At the DFT (LDA) level, the zirconium niobium carbide ZrNb₃C₄ (R3̄m) shows a N(E) within ~0.2 eV of E_F of 0.323 states/eV per atom.